PBEsol predicts that gallium aluminum arsenide (Ga2AlAs3) [P3m1, no. 156] (+1.2% biaxial strain in the (0001) plane) has a hole mass (harmonic mean over directions) of 0.133 m_e, an energy relative to the unstrained cell of 3.089 meV/atom and a mean in-plane stress, positive in tension of 1.878 GPa.